the reaction CCHCH2CCCH2CH2CHO* → CCHCH2CCCH2CH2CO* + H* on Ru(0001)
functional: rev-vdW-DF2
remark: not checked against measurements
ΔEr (each adsorbed species calculated separately): -0.48 eV